Computed values

A Ga atom (bonded to 4 O at 1.83 to 1.87 Å) (the lower in coupling of 2 such) in amorphous InGaZnO4 with a low mass density of 4.75 g cm⁻³ (defect-free quenched configuration #5) was studied in DFT (r2SCAN) (remark: such values missed their lab check; a learned potential made the glass), where its C_Q(⁷¹Ga) equals -10.0 MHz and its quadrupolar asymmetry parameter ηQ equals 0.49.